Simulation summary

1. cubic titanium trialuminide, Mg_Ti, 1 of 8 replaced: r²SCAN substitution energy E_sub 1.86 eV
2. monoclinic Pd7Ta (C2/m, monoclinic), Li_Pd (next to 8 Pd and 4 Ta), 1 of 28 replaced: r²SCAN (remark: doubtful) substitution energy E_sub 0.29 eV